DFT results

| Formula | Symmetry | Theory | Remark | Mixing energy relative to Ti3MoCo2Si3 and Ti3MoCo2Ge3 in the Amm2 structure [meV atom⁻¹] |
|---|---|---|---|---|
| Co2 Ge1 Mo1 Si2 Ti3 | Pm | r2SCAN+rVV10 | doubtful: the cell and its end members may not have kept one structure | -18.70 |